Calculations on Zn3CdO4 (space group Pm-3m) with DFT (PBEsol) (remark: doubtful: the cell and its end members may not have kept one structure) yield an E$_{mix}$ (ref. CdO and ZnO, both Fm$\bar{3}$m) of 94.29 meV atom⁻¹.